DFT results

Bi$_{2}$PdFeZr$_{2}$ in No. 122 | DFT-r2SCAN | electrons per atom (filled shells, Bi 6s) 1.6 | band centre from the valence band top (filled shells, Bi 6s) -11.58 eV | electrons per atom (filled shells, Bi 6p) 3.6 | band centre from the valence band top (filled shells, Bi 6p) -3.36 eV
AlScNiO$_{4}$ in No. 74 | r²SCAN+U shifted to the HSE06 gap | refractive index at 589 nm (along a) 1.92 | refractive index at 589 nm (along b) 1.94 | refractive index at 589 nm (along c) 1.94